Simulation summary

Crystal, Symmetry, Theory, Remark, Energy of mixing from CaF2 and CdF2 in the Fm-3m structure [meV/atom]
Ca3CdF8, Pm-3m, LDA (VWN), doubtful: it includes the strain energy of another functional's geometry, 2.797
CaCdF4, P4/mmm, LDA (VWN), doubtful: it includes the strain energy of another functional's geometry, 3.516
CaCd3F8, Pm-3m, PET-OMAD-S (machine-learned potential), -, 0.845